DFT results

According to DD-RSH-CAM, Cl at the Te position (ClTe) in α-MoTe2 has a minimum Cl–Mo interatomic distance in charge state 0 of 2.43 Å and an off-center distance of the Cl dopant, charge state 0 of 0.26 Å.